Relaxed structures from a DFT study of these cases:
- As on Ga's site with added H near the interface of Al2O3 on As-terminated In0.5Ga0.5As(001)
- As on Ga's site near the interface of Al2O3 on As-terminated In0.5Ga0.5As(001)

They can include metastable forms and reference structures, such as a clean host or a free molecule. Learned potentials proposed many of the starting structures, and made any amorphous part.

A periodic cell (Al58As57Ga23H4In24O81, charge -1, net moment 1 μB), relaxed in r2SCAN:
247
Lattice="11.849 0 0 0 11.7451 0 -0.5169 -0.4714 31.2563" pbc="T T T"
As 0.945 0.768 0.226
As 7.941 2.091 0.229
As 4.146 4.727 0.203
As 8.124 7.757 0.255
As 10.666 4.867 0.399
H 5.254 5.754 0.382
As 0.687 6.535 0.486
As 3.482 9.386 0.641
As 9.607 9.721 0.638
In 11.816 2.788 1.569
In 5.802 8.742 1.569
Ga 2.663 11.502 1.611
Ga 8.531 0.032 1.747
In 5.732 2.972 1.692
Ga 2.635 5.746 1.901
Ga 9.017 5.968 1.862
In 11.704 8.641 1.888
As 4.117 1.338 3.023
As 10.093 1.417 3.111
As 7.399 4.448 3.118
As 4.193 7.218 3.191
As 7.264 10.205 3.214
As 1.428 4.154 3.301
As 1.405 10.167 3.31
As 10.148 7.316 3.518
Ga 8.702 2.862 4.589
In 5.67 -0.046 4.655
Ga 2.858 2.767 4.686
In 5.726 5.749 4.708
Ga 2.818 8.675 4.688
In 11.6 11.658 4.683
In 11.73 5.679 4.794
Ga 8.665 8.786 4.778
As 1.427 1.349 6.133
As 7.334 1.399 6.093
As 4.177 4.238 6.181
As 10.03 4.263 6.17
As 1.461 7.225 6.181
As 7.293 7.268 6.17
As 4.136 10.19 6.153
As 10.047 10.219 6.215
Ga 2.775 -0.098 7.627
Ga 8.68 -0.049 7.627
In 11.677 2.816 7.63
Ga 2.797 5.741 7.625
Ga 8.675 5.789 7.617
In 11.675 8.7 7.641
In 5.776 2.806 7.672
In 5.726 8.739 7.666
As 4.16 1.336 9.124
As 10.057 1.373 9.1
As 1.413 4.306 9.093
As 7.335 4.332 9.115
As 4.134 7.219 9.083
As 10.041 7.241 9.093
As 1.408 10.211 9.089
As 7.336 10.225 9.106
Ga 2.777 8.719 10.517
In 11.667 -0.074 10.592
Ga 2.79 2.84 10.56
Ga 8.712 2.859 10.565
In 11.613 5.74 10.57
In 5.688 5.756 10.602
Ga 8.692 8.745 10.578
In 5.774 -0.091 10.654
As 1.339 7.308 11.931
As 1.402 1.429 12.032
As 7.295 7.253 12.011
As 4.184 10.095 12.023
As 7.354 1.461 12.09
As 10.082 4.231 12.083
As 4.101 4.29 12.085
As 10.067 10.219 12.057
Ga 2.827 -0.092 13.369
Ga 8.632 5.729 13.418
Ga 2.578 5.799 13.398
Ga 8.79 0.037 13.537
In -0.218 8.697 13.524
In 5.684 2.818 13.647
In 5.76 8.665 13.623
In -0.072 2.914 13.672
As 1.442 10.255 14.827
As 4.006 7.112 14.912
As 9.921 7.186 14.869
As 7.422 10.297 14.909
As 4.011 1.304 14.987
As 1.497 4.426 15.096
As 7.319 4.376 15.073
As 10.229 1.382 15.187
Ga 2.843 8.834 16.282
Ga 8.747 8.775 16.342
In 5.61 -0.209 16.368
In 11.53 5.796 16.377
Ga 8.744 2.923 16.503
In 5.48 5.636 16.558
In -0.029 11.471 16.681
As 2.421 2.382 17.11
As 6.55 7.923 17.505
As 0.733 7.955 17.497
H 8.494 0.271 17.703
As 7.377 1.297 17.755
As 4.646 3.244 17.908
As 10.627 9.437 17.949
As 4.641 9.592 17.878
As 2.251 0.113 18.09
As 10.014 4.518 18.215
H 1.064 7.64 18.943
Al 2.929 3.886 19.394
O 9.624 -0.279 19.751
Al -0.153 3.707 19.825
O 1.385 4.682 19.763
O 6.88 5.869 19.814
Al 6.915 7.825 19.894
O 0.019 1.907 19.951
Al 8.638 5.685 19.954
Al 1.585 0.998 20.206
Al 7.503 1.712 20.176
O 6.941 9.601 20.181
O 4.574 0.403 20.332
O 8.771 7.462 20.402
Al 10.416 1.017 20.503
O 9.165 2.308 20.514
O 3.811 5.146 20.506
Al 8.342 10.638 20.517
Al 4.54 2.059 20.621
Al 5.639 10.834 20.617
O 2.701 2.479 20.726
O 6.188 2.815 20.687
Al 5.467 5.72 20.856
O 7.159 0.148 20.965
Al 2.143 5.832 21.025
O 5.456 7.492 21.079
O 2.639 7.512 21.412
O 1.121 -0.07 21.483
O 11.165 3.829 21.565
O 8.761 4.936 21.588
O 0.388 6.375 21.609
Al 9.853 8.221 21.659
O -0.301 8.872 21.874
O 9.131 9.843 21.889
Al 9.36 3.302 22.003
Al 4.154 8.307 21.999
O 4.733 10.032 21.999
O 10.48 0.707 22.29
O 4.458 2.681 22.444
Al 6.21 3.316 22.441
O 6.256 5.123 22.395
Al 1.088 7.82 22.407
Al 0.638 10.365 22.449
O 2.015 4.754 22.485
Al 2.728 3.162 22.64
Al 0.212 4.949 22.609
O 7.825 2.537 22.654
Al 7.94 5.878 22.898
O 9.292 7.143 22.987
O 1.932 9.365 23.065
Al 9.729 10.843 23.219
Al 11.439 1.812 23.314
O 1.246 2.444 23.289
Al 4.794 10.975 23.561
O 5.898 0.735 23.75
O 10.129 2.973 23.661
O 4.119 7.712 23.712
O 11.384 10.694 23.867
O 8.468 0.001 24.025
Al 7.481 1.468 24.013
O 3.537 0.515 24.098
O 1.259 7.254 24.105
O 7.1 7.027 24.236
O 6.137 3.142 24.304
O -0.391 5.145 24.297
Al 4.644 1.947 24.402
O 8.337 4.837 24.366
O 6.129 9.988 24.358
O 9.043 9.409 24.539
O 3.243 3.285 24.588
Al 8.814 7.688 24.623
Al 2.598 8.536 24.568
Al 5.405 7.172 24.778
O 3.766 9.965 24.843
Al 9.978 4.267 24.876
O 0.002 1.386 24.997
Al 7.707 10.423 24.956
Al 6.699 4.627 25.084
Al 1.553 2.402 25.169
O 5.13 5.467 25.256
Al 0.849 6.009 25.322
Al -0.122 -0.288 25.414
Al 3.023 -0.294 25.655
O 7.908 1.657 25.807
Al 3.624 4.594 25.783
O 2.518 5.896 25.943
O 1.366 10.739 25.95
O 9.579 6.945 25.964
Al 5.31 9.842 25.978
O 4.946 1.97 26.244
O 1.004 3.715 26.2
O 2.462 1.308 26.264
O 5.33 8.082 26.309
O 2.252 8.432 26.328
O 9.879 3.442 26.436
O 10.332 0.039 26.494
Al 9.53 1.658 26.601
O 7.097 10.251 26.593
Al 6.561 2.33 26.744
O 6.838 4.092 26.737
O 0.323 6.675 26.897
O 4.415 11.112 26.869
Al 10.622 7.523 27.222
O 11.159 9.231 27.26
Al 1.153 9.546 27.345
O 3.519 3.847 27.439
Al 3.511 2.028 27.514
Al 2.168 6.971 27.468
Al 1.121 3.658 27.949
Al 5.221 7.614 28.044
Al 10.626 10.802 27.991
Al 9.705 3.707 28.286
Al 6.771 4.84 28.333
O 3.851 6.523 28.255
Al 7.682 10.02 28.256
O 9.383 1.934 28.371
O 6.9 2.019 28.412
O 6.604 6.575 28.416
O 8.395 8.47 28.383
O 0.464 11.111 28.387
O 1.849 2.126 28.593
Al 4.752 11.218 28.634
O 11.368 4.102 28.66
O 1.701 5.281 28.694
O 1.783 8.431 28.665
O 9.047 11.114 28.712
O 8.478 4.908 28.751
O 10.356 6.756 28.823
O 4.712 9.154 28.775
O 4.453 1.337 28.891
Al 3.631 4.883 28.964
O 6.544 11.177 29.012
Al 8.452 6.859 29.086
Al 8.003 0.811 29.2
O 5.433 4.095 29.202
O 2.976 11.033 29.171
Al 1.554 0.458 29.338
Al -0.071 5.727 29.338
Al 3.068 9.271 29.582
Al 5.674 2.351 29.688
H 9.519 9.448 30.465

A periodic cell (Al58As57Ga23H4In24O81, charge +2), relaxed in r2SCAN:
247
Lattice="11.849 0 0 0 11.7451 0 -0.5169 -0.4714 31.2563" pbc="T T T"
As 0.918 0.738 0.237
As 7.95 2.07 0.247
As 4.149 4.734 0.232
As 8.125 7.76 0.265
As 10.679 4.893 0.425
H 5.261 5.759 0.394
As 0.705 6.553 0.516
As 9.611 9.721 0.639
As 3.478 9.377 0.654
In -0.025 2.789 1.549
In 5.812 8.751 1.547
Ga 2.663 11.5 1.602
Ga 8.535 0.028 1.746
In 5.74 2.972 1.69
Ga 2.645 5.757 1.919
Ga 9.023 5.983 1.874
In 11.709 8.659 1.888
As 4.119 1.342 3.015
As 10.101 1.425 3.1
As 7.41 4.45 3.113
As 4.209 7.234 3.187
As 7.267 10.204 3.211
As 1.434 4.148 3.296
As 1.416 10.174 3.313
As 10.158 7.333 3.524
In 5.677 -0.038 4.627
Ga 8.715 2.87 4.563
Ga 2.87 2.769 4.666
In 5.742 5.761 4.68
Ga 2.834 8.682 4.668
In 11.606 11.672 4.652
In 11.745 5.684 4.763
Ga 8.673 8.802 4.761
As 1.435 1.348 6.12
As 7.345 1.406 6.071
As 4.149 10.201 6.14
As 4.19 4.258 6.159
As 10.045 4.276 6.151
As 1.48 7.228 6.16
As 7.309 7.276 6.155
As 10.06 10.238 6.197
Ga 2.777 -0.103 7.59
Ga 8.692 -0.031 7.584
In 5.793 2.829 7.617
In 11.7 2.835 7.582
Ga 2.825 5.758 7.585
Ga 8.704 5.809 7.571
In 11.692 8.711 7.581
In 5.747 8.756 7.626
As 4.155 1.367 9.063
As 10.08 1.391 9.062
As 1.433 4.333 9.06
As 7.362 4.35 9.072
As 4.157 7.243 9.067
As 10.065 7.269 9.061
As 1.428 10.185 9.076
As 7.362 10.236 9.079
In 5.756 -0.069 10.54
In 11.667 -0.09 10.512
Ga 2.804 2.864 10.483
Ga 8.745 2.889 10.487
In 5.755 5.806 10.534
In 11.654 5.786 10.504
Ga 2.792 8.701 10.505
Ga 8.729 8.767 10.529
As 1.404 1.441 11.953
As 7.361 1.465 11.967
As 4.164 4.302 12.008
As 10.101 4.296 12.016
As 1.368 7.278 11.981
As 7.347 7.293 11.995
As 4.201 10.137 11.978
As 10.1 10.224 12.044
Ga 2.776 -0.094 13.257
Ga 8.741 0.047 13.409
Ga 2.754 5.798 13.352
Ga 8.712 5.797 13.383
In -0.193 2.806 13.522
In 5.869 2.964 13.497
In 5.79 8.726 13.544
In -0.148 8.757 13.532
As 4.257 1.252 14.742
As 4.031 7.218 14.865
As 10.039 7.193 14.886
As 1.507 10.347 14.874
As 7.442 10.333 14.867
As 1.386 4.389 14.973
As 7.383 4.49 15.033
As 10.057 1.412 15.058
As 2.862 2.704 16.15
Ga 2.903 8.887 16.288
Ga 8.84 8.857 16.3
In 5.733 -0.172 16.448
In 5.579 5.84 16.437
In -0.188 -0.162 16.468
Ga 8.715 2.992 16.481
In 11.535 5.827 16.574
As 0.808 8.036 17.515
As 6.635 8.016 17.515
As 4.522 3.629 17.607
As 1.249 1.776 17.68
H 8.457 0.43 17.801
As 7.337 1.454 17.818
As 4.722 9.601 17.884
As 10.715 9.562 17.937
As 9.992 4.486 18.258
H 1.142 7.806 18.974
Al 2.945 3.895 19.384
O 9.565 -0.281 19.76
Al -0.149 3.675 19.844
O 1.386 4.652 19.76
O 6.851 5.877 19.793
Al 6.902 7.824 19.927
Al 8.609 5.695 19.972
Al 1.603 1.039 20.07
O -0.017 1.878 20.066
O 6.916 9.592 20.207
O 4.458 0.299 20.283
Al 7.432 1.754 20.289
O 8.76 7.468 20.389
Al 10.366 0.997 20.544
O 9.13 2.306 20.53
O 2.775 2.421 20.494
O 3.815 5.103 20.486
Al 8.296 10.646 20.558
Al 5.59 10.787 20.633
O 5.998 2.766 20.708
Al 4.443 1.879 20.857
Al 5.446 5.724 20.857
O 7.077 0.147 20.96
Al 2.129 5.807 21.026
O 5.431 7.492 21.073
O 1.219 -0.223 21.182
O 2.638 7.478 21.397
O 11.133 3.851 21.571
O 8.708 4.943 21.594
O 0.379 6.372 21.585
Al 9.845 8.214 21.662
O -0.305 8.87 21.825
O 9.12 9.835 21.892
Al 9.327 3.32 22.012
Al 4.125 8.292 22.027
O 4.719 10.011 22.027
O 10.526 0.69 22.301
Al 0.67 10.374 22.345
O 6.205 5.112 22.385
Al 1.081 7.824 22.383
O 4.335 2.64 22.527
Al 6.125 3.321 22.471
O 1.982 4.754 22.502
O 7.748 2.518 22.584
Al 0.166 4.978 22.617
Al 2.705 3.253 22.941
Al 7.897 5.883 22.927
O 9.281 7.133 22.984
O 1.948 9.363 23.016
Al 9.74 10.785 23.252
Al 11.394 1.827 23.365
O 1.231 2.408 23.357
Al 4.783 10.943 23.6
O 5.874 0.731 23.717
O 10.068 2.978 23.667
O 4.098 7.682 23.723
O 11.433 10.684 23.813
O 8.465 -0.006 23.991
Al 7.464 1.453 23.994
O 3.528 0.484 24.144
O 1.224 7.273 24.083
O 7.084 7.05 24.211
O 6.097 3.127 24.303
O 11.439 5.136 24.31
O 8.287 4.822 24.375
O 6.134 9.996 24.383
Al 4.634 1.896 24.479
O 9.061 9.417 24.534
Al 8.808 7.691 24.624
Al 2.574 8.536 24.573
O 3.227 3.285 24.692
Al 5.394 7.158 24.794
Al 9.942 4.282 24.907
O 3.763 9.931 24.86
O -0.069 1.356 25.038
Al 7.717 10.432 24.976
Al 6.672 4.582 25.133
Al 1.479 2.335 25.283
O 5.121 5.454 25.287
Al 0.803 6.064 25.323
Al -0.144 -0.346 25.409
Al 3.016 -0.34 25.699
O 7.888 1.631 25.791
Al 3.614 4.606 25.871
O 2.458 5.862 25.946
O 9.571 6.916 25.946
O 1.352 10.7 25.943
Al 5.325 9.816 26.009
O 2.454 1.26 26.313
O 4.943 1.931 26.282
O 0.946 3.641 26.281
O 5.335 8.058 26.325
O 2.228 8.395 26.329
O 9.845 3.422 26.442
O 10.289 -0.025 26.474
Al 9.524 1.623 26.592
O 7.114 10.227 26.608
Al 6.561 2.277 26.786
O 6.816 4.043 26.772
O 0.284 6.675 26.904
O 4.418 11.077 26.89
Al 10.572 7.507 27.25
O 11.139 9.206 27.26
Al 1.13 9.511 27.354
O 3.51 3.819 27.486
Al 2.126 6.938 27.493
Al 3.491 2 27.573
Al 1.085 3.624 28.018
Al 10.613 10.774 27.995
Al 5.201 7.578 28.06
O 3.829 6.481 28.245
Al 9.683 3.667 28.297
Al 7.689 9.973 28.274
O 9.378 1.888 28.361
O 6.901 1.968 28.444
Al 6.753 4.805 28.37
O 6.585 6.542 28.443
O 8.415 8.418 28.352
O 0.45 11.09 28.379
O 1.847 2.097 28.639
O 11.334 4.062 28.713
O 1.667 5.261 28.722
O 1.763 8.402 28.673
O 9.046 11.07 28.737
Al 4.747 11.175 28.663
O 8.461 4.869 28.775
O 10.334 6.717 28.844
O 4.692 9.117 28.79
O 4.453 1.295 28.923
Al 3.612 4.86 29.007
O 6.543 11.122 29.032
Al 8.439 6.823 29.107
Al 8.004 0.76 29.223
O 5.424 4.051 29.235
O 2.959 11.001 29.175
Al 1.537 0.42 29.357
Al -0.11 5.691 29.39
Al 3.047 9.241 29.591
Al 5.674 2.312 29.717
H 9.527 9.442 30.468

A periodic cell (Al58As57Ga23H4In24O81, charge +1, net moment 1 μB), relaxed in r2SCAN:
247
Lattice="11.849 0 0 0 11.7451 0 -0.5169 -0.4714 31.2563" pbc="T T T"
As 0.932 0.755 0.236
As 7.939 2.071 0.229
As 4.15 4.736 0.224
As 8.128 7.766 0.263
As 10.698 4.914 0.417
H 5.26 5.766 0.37
As 0.723 6.575 0.503
As 9.614 9.729 0.635
As 3.486 9.394 0.651
In -0.014 2.807 1.549
In 5.817 8.761 1.552
Ga 2.675 11.518 1.605
Ga 8.54 0.042 1.744
In 5.747 2.988 1.69
Ga 2.655 5.771 1.916
Ga 9.034 5.997 1.872
In 11.719 8.676 1.887
As 4.131 1.358 3.019
As 10.107 1.443 3.096
As 7.42 4.466 3.113
As 4.216 7.248 3.192
As 7.273 10.22 3.21
As 1.44 4.169 3.297
As 1.425 10.193 3.314
As 10.169 7.348 3.521
In 5.689 -0.021 4.64
Ga 8.725 2.888 4.572
In 11.616 -0.051 4.659
Ga 2.878 2.79 4.669
In 5.752 5.777 4.689
Ga 2.841 8.701 4.679
In 11.753 5.705 4.776
Ga 8.683 8.82 4.763
As 1.445 1.376 6.123
As 7.355 1.427 6.082
As 4.195 4.273 6.163
As 10.051 4.296 6.162
As 1.485 7.251 6.173
As 7.316 7.298 6.158
As 4.158 10.22 6.151
As 10.067 10.259 6.198
Ga 2.787 -0.071 7.603
Ga 8.707 -0.01 7.601
In 5.797 2.847 7.634
In 11.712 2.861 7.6
Ga 2.83 5.774 7.601
Ga 8.704 5.83 7.588
In 11.699 8.741 7.6
In 5.755 8.772 7.644
As 4.163 1.391 9.09
As 10.1 1.413 9.075
As 1.44 4.356 9.085
As 7.353 4.376 9.085
As 4.163 7.252 9.075
As 10.069 7.292 9.07
As 1.433 10.23 9.082
As 7.369 10.26 9.089
Ga 2.814 2.889 10.528
Ga 8.753 2.915 10.491
In 11.655 5.816 10.532
Ga 2.797 8.732 10.497
Ga 8.734 8.793 10.546
In -0.154 -0.043 10.557
In 5.771 -0.049 10.572
In 5.734 5.808 10.577
As 1.429 1.477 12.017
As 7.382 1.497 11.977
As 10.094 4.317 12.022
As 1.367 7.345 11.972
As 7.339 7.313 11.998
As 4.209 10.136 11.98
As 4.135 4.334 12.078
As 10.112 10.255 12.053
Ga 2.822 -0.088 13.294
Ga 8.766 0.08 13.433
Ga 8.699 5.819 13.393
Ga 2.674 5.855 13.401
In 5.856 2.945 13.53
In -0.156 2.912 13.571
In 5.792 8.733 13.573
In -0.15 8.789 13.561
As 4.37 1.144 14.777
As 4.031 7.229 14.905
As 10.002 7.243 14.894
As 7.476 10.33 14.87
As 1.517 10.372 14.903
As 1.319 4.535 15.022
As 7.366 4.507 15.041
As 10.104 1.451 15.068
As 2.965 2.66 16.132
Ga 2.893 8.896 16.326
Ga 8.849 8.888 16.316
In 5.799 -0.224 16.471
In -0.14 -0.099 16.523
Ga 8.731 3.019 16.464
In 5.542 5.799 16.498
In 11.486 5.888 16.558
As 6.639 8.001 17.524
As 0.788 8.065 17.541
As 4.59 3.545 17.695
H 8.527 0.445 17.776
As 7.384 1.443 17.787
As 1.419 1.731 17.754
As 4.743 9.601 17.927
As 10.718 9.607 17.955
As 9.996 4.487 18.253
H 1.115 7.822 19
Al 2.917 3.842 19.381
Al -0.15 3.63 19.826
O 1.374 4.628 19.761
O 6.848 5.848 19.8
O 9.522 11.439 19.779
Al 6.894 7.791 19.931
Al 8.607 5.666 19.969
Al 1.616 1.01 20.136
O -0.021 1.835 20.092
Al 7.434 1.717 20.236
O 6.895 9.55 20.235
O 4.394 0.297 20.285
O 8.754 7.438 20.396
Al 10.354 0.959 20.546
O 9.123 2.273 20.527
O 3.801 5.07 20.495
Al 8.253 10.62 20.578
Al 5.528 10.751 20.565
O 2.742 2.441 20.667
O 6.027 2.749 20.701
Al 4.464 1.879 20.847
O 7.02 0.126 20.915
Al 5.437 5.684 20.855
Al 2.121 5.777 21.023
O 5.418 7.451 21.077
O 1.211 -0.252 21.236
O 2.622 7.452 21.398
O 11.122 3.823 21.555
O 8.706 4.912 21.592
O 0.367 6.345 21.585
Al 9.828 8.192 21.666
O -0.323 8.841 21.846
O 9.099 9.811 21.904
Al 9.326 3.289 22.002
Al 4.115 8.261 22.018
O 4.688 9.986 22.001
O 10.506 0.642 22.306
O 6.209 5.083 22.388
Al 1.067 7.787 22.392
Al 0.654 10.336 22.373
O 4.389 2.6 22.536
Al 6.152 3.291 22.468
O 1.971 4.716 22.493
O 7.762 2.486 22.602
Al 0.161 4.94 22.602
Al 2.694 3.169 22.796
Al 7.898 5.853 22.92
O 9.268 7.109 22.987
O 1.929 9.324 23.034
Al 11.391 1.786 23.349
O 1.222 2.361 23.312
Al 9.733 10.764 23.255
Al 4.775 10.914 23.577
O 5.875 0.69 23.74
O 10.073 2.942 23.656
O 4.09 7.657 23.719
O 11.42 10.658 23.835
O 8.454 -0.036 23.998
Al 7.458 1.428 24.003
O 3.519 0.458 24.116
O 1.223 7.225 24.089
O 7.076 7.008 24.223
O 6.114 3.097 24.31
O 11.428 5.104 24.296
Al 4.623 1.88 24.445
O 8.295 4.795 24.368
O 6.119 9.945 24.362
O 9.047 9.385 24.541
O 3.203 3.253 24.629
Al 8.797 7.66 24.628
Al 2.567 8.498 24.571
Al 5.382 7.128 24.788
O 3.751 9.908 24.85
Al 9.942 4.242 24.889
O -0.06 1.348 25.029
Al 7.695 10.396 24.96
Al 6.674 4.57 25.118
Al 1.499 2.338 25.226
O 5.111 5.421 25.267
Al 0.811 5.997 25.319
Al -0.14 -0.347 25.414
Al 3.009 -0.353 25.676
O 7.886 1.609 25.796
Al 3.599 4.565 25.822
O 2.475 5.849 25.94
O 9.559 6.894 25.954
Al 5.304 9.791 25.991
O 1.349 10.69 25.953
O 0.957 3.652 26.234
O 2.446 1.253 26.28
O 4.928 1.923 26.261
O 5.319 8.032 26.318
O 2.221 8.381 26.328
O 9.846 3.398 26.433
O 10.294 -0.034 26.476
Al 9.517 1.603 26.593
O 7.089 10.207 26.594
Al 6.548 2.27 26.762
O 6.817 4.034 26.761
O 0.289 6.638 26.893
O 4.408 11.063 26.872
Al 10.586 7.477 27.234
O 11.135 9.182 27.257
Al 1.127 9.496 27.352
Al 3.482 1.984 27.543
O 3.497 3.802 27.458
Al 2.128 6.921 27.48
Al 1.083 3.614 27.979
Al 10.6 10.749 27.988
Al 5.195 7.562 28.055
O 3.822 6.47 28.249
Al 9.676 3.655 28.283
Al 7.668 9.965 28.261
O 9.366 1.878 28.361
O 6.885 1.956 28.423
Al 6.747 4.79 28.359
O 6.579 6.526 28.44
O 8.388 8.413 28.361
O 0.434 11.068 28.386
O 1.83 2.081 28.606
Al 4.734 11.164 28.643
O 11.331 4.048 28.686
O 1.665 5.236 28.71
O 1.758 8.384 28.671
O 9.029 11.061 28.718
O 8.455 4.854 28.77
O 10.33 6.704 28.833
O 4.686 9.105 28.778
O 4.436 1.283 28.905
Al 3.602 4.84 28.984
O 6.527 11.117 29.02
Al 8.433 6.814 29.098
Al 7.99 0.753 29.207
O 5.41 4.035 29.215
O 2.946 10.986 29.155
Al 1.527 0.41 29.34
Al -0.117 5.67 29.383
Al 3.042 9.229 29.583
Al 5.66 2.296 29.697
H 9.526 9.448 30.462

A periodic cell (Al58As57Ga23H4In24O81, charge -2), relaxed in r2SCAN:
247
Lattice="11.849 0 0 0 11.7451 0 -0.5169 -0.4714 31.2563" pbc="T T T"
As 0.925 0.78 0.22
As 7.942 2.104 0.224
As 4.147 4.751 0.237
As 8.106 7.763 0.253
As 10.641 4.88 0.406
H 5.254 5.775 0.437
As 0.66 6.548 0.489
As 3.461 9.403 0.646
As 9.583 9.73 0.64
In 11.794 2.797 1.566
In 5.781 8.754 1.568
Ga 2.637 11.518 1.612
Ga 8.513 0.044 1.741
In 5.721 2.976 1.692
Ga 2.607 5.766 1.906
Ga 8.993 5.979 1.868
In 11.677 8.651 1.891
As 4.092 1.352 3.024
As 10.068 1.429 3.111
As 7.374 4.459 3.125
As 4.163 7.237 3.194
As 7.237 10.223 3.211
As 1.399 4.168 3.301
As 1.375 10.182 3.31
As 10.118 7.33 3.523
Ga 8.674 2.871 4.591
In 5.639 -0.036 4.656
Ga 2.825 2.78 4.686
In 5.69 5.762 4.707
Ga 2.785 8.689 4.69
In 11.566 11.667 4.685
In 11.696 5.687 4.797
Ga 8.63 8.799 4.778
As 1.386 1.365 6.131
As 7.3 1.412 6.092
As 4.14 4.253 6.178
As 9.993 4.274 6.173
As 1.426 7.238 6.179
As 7.252 7.284 6.168
As 4.1 10.203 6.152
As 10.008 10.232 6.214
Ga 2.736 -0.082 7.621
Ga 8.64 -0.04 7.632
In 11.631 2.824 7.642
Ga 2.753 5.749 7.625
Ga 8.627 5.798 7.616
In 11.634 8.709 7.637
In 5.744 2.829 7.669
In 5.684 8.754 7.674
As 4.115 1.365 9.104
As 10.003 1.384 9.11
As 1.366 4.321 9.095
As 7.292 4.348 9.125
As 4.097 7.218 9.079
As 9.993 7.253 9.077
As 1.365 10.228 9.076
As 7.285 10.248 9.112
Ga 2.725 8.717 10.493
In 11.627 -0.061 10.592
In 5.73 -0.033 10.65
Ga 2.757 2.86 10.558
Ga 8.651 2.862 10.593
In 11.532 5.734 10.567
In 5.643 5.769 10.628
Ga 8.64 8.747 10.57
As 1.272 7.308 11.89
As 1.361 1.461 12.025
As 7.285 7.241 12.016
As 4.147 10.108 11.963
As 10.004 10.241 12.029
As 7.252 1.522 12.141
As 10.025 4.225 12.1
As 4.053 4.294 12.107
Ga 2.737 -0.141 13.297
Ga 2.518 5.824 13.383
Ga 8.747 0.085 13.514
Ga 8.517 5.635 13.492
In 11.554 8.687 13.477
In 5.768 8.728 13.564
In -0.109 2.933 13.701
In 5.669 2.976 13.793
As 3.93 7.273 14.745
As 9.895 7.131 14.819
As 1.293 10.319 14.761
As 4.135 1.078 14.919
As 7.44 10.307 14.878
As 1.498 4.433 15.106
As 10.134 1.432 15.183
As 7.131 4.59 15.282
Ga 2.775 8.959 16.168
Ga 8.715 8.709 16.27
In 11.518 5.804 16.378
In 5.772 -0.239 16.511
Ga 8.613 2.996 16.476
As 2.537 1.866 16.672
In -0.22 11.442 16.667
In 4.645 6.203 16.996
As 0.714 7.989 17.428
As 6.55 7.976 17.47
H 8.606 0.414 17.826
As 4.418 2.883 17.817
As 4.566 9.59 17.845
As 7.422 1.357 17.899
As 10.536 9.364 17.885
As 2.094 -0.138 18.022
As 10.095 4.494 18.227
Al 3.245 4.718 18.744
H 1.062 7.716 18.878
O 1.594 4.678 19.586
O 9.718 -0.289 19.743
Al 0.031 3.705 19.783
O 6.978 5.901 19.783
O 0.1 1.892 19.887
Al 8.735 5.712 19.929
Al 6.993 7.855 19.853
Al 4.435 1.947 20.045
O 4.702 0.276 20.143
Al 1.597 0.873 20.166
O 7.013 9.627 20.163
Al 7.473 1.772 20.437
O 3.962 5.223 20.384
O 8.845 7.487 20.377
Al 10.48 1.036 20.471
O 9.21 2.312 20.476
Al 8.422 10.658 20.502
O 5.982 2.779 20.653
Al 5.746 10.825 20.702
O 2.753 2.108 20.808
Al 5.582 5.759 20.834
Al 2.269 5.746 20.993
O 7.242 0.125 21.075
O 5.569 7.524 21.097
O 1.04 -0.241 21.361
O 2.735 7.444 21.447
O 11.264 3.781 21.526
O 8.837 4.958 21.571
O 0.513 6.285 21.573
Al 9.881 8.219 21.668
Al 9.404 3.313 21.939
O -0.262 8.757 21.912
O 9.207 9.858 21.877
Al 4.231 8.287 22.018
O 4.768 10.035 22.032
O 10.508 0.743 22.274
Al 2.708 2.938 22.396
Al 6.073 3.304 22.4
O 2.104 4.592 22.361
O 6.305 5.11 22.368
Al 1.163 7.722 22.42
Al 0.634 10.27 22.445
O 7.746 2.5 22.451
Al 0.327 4.873 22.585
O 4.416 2.762 22.701
Al 7.973 5.867 22.885
O 9.286 7.159 22.985
O 1.935 9.298 23.095
Al 9.743 10.9 23.195
Al 11.442 1.831 23.327
O 1.272 2.403 23.315
O 10.084 2.966 23.613
Al 4.792 10.996 23.592
O 4.174 7.707 23.737
O 5.882 0.744 23.776
O 11.399 10.721 23.848
O 8.464 0.049 23.981
Al 7.455 1.527 23.966
O 3.52 0.517 24.134
O 1.351 7.123 24.114
O 6.276 3.114 24.319
O 8.384 4.843 24.348
O -0.327 5.075 24.26
O 7.122 7.013 24.256
Al 4.604 1.998 24.406
O 6.136 10 24.369
O 9.035 9.445 24.531
Al 8.815 7.72 24.616
Al 2.63 8.49 24.583
O 3.227 3.279 24.809
Al 10.011 4.261 24.837
Al 5.44 7.161 24.814
O 3.77 9.958 24.864
Al 7.711 10.48 24.943
O -0.032 1.448 25.04
Al 6.759 4.628 25.084
Al 1.599 2.451 25.199
O 5.183 5.451 25.283
Al -0.108 -0.254 25.399
Al 0.921 5.869 25.367
Al 3.02 -0.293 25.676
O 7.947 1.651 25.79
Al 3.686 4.599 25.866
O 9.593 6.969 25.947
O 1.357 10.743 25.947
O 2.593 5.91 26.021
Al 5.322 9.85 25.984
O 0.996 3.799 26.216
O 2.436 1.294 26.323
O 4.965 1.979 26.267
O 5.351 8.089 26.338
O 2.249 8.435 26.337
O 9.908 3.454 26.408
O 10.336 0.02 26.479
Al 9.569 1.66 26.568
O 7.11 10.289 26.591
Al 6.595 2.329 26.714
O 6.881 4.093 26.744
O 0.348 6.64 26.896
O 4.419 11.111 26.885
Al 10.661 7.508 27.192
O 11.171 9.218 27.263
Al 1.155 9.553 27.34
Al 3.53 2.037 27.521
O 3.527 3.856 27.527
Al 2.187 6.985 27.491
Al 1.145 3.691 27.976
Al 10.631 10.793 27.976
Al 5.244 7.628 28.075
Al 9.726 3.718 28.249
O 9.409 1.945 28.343
Al 6.795 4.833 28.34
O 3.871 6.546 28.317
Al 7.682 10.047 28.253
O 6.921 2.026 28.395
O 6.622 6.569 28.422
O 8.361 8.491 28.406
O 0.462 11.113 28.388
O 1.837 2.147 28.62
Al 4.758 11.229 28.645
O -0.474 4.123 28.667
O 8.506 4.916 28.745
O 1.709 5.309 28.737
O 1.787 8.446 28.672
O 9.06 11.125 28.71
O 10.36 6.779 28.807
O 4.721 9.17 28.803
O 4.462 1.345 28.908
Al 3.649 4.905 29.022
O 6.552 11.197 29.021
Al 8.458 6.871 29.071
Al 8.03 0.831 29.182
O 5.47 4.104 29.24
O 2.976 11.049 29.181
Al 1.547 0.473 29.331
Al -0.069 5.753 29.333
Al 3.069 9.289 29.588
Al 5.702 2.353 29.673
H 9.491 9.462 30.468
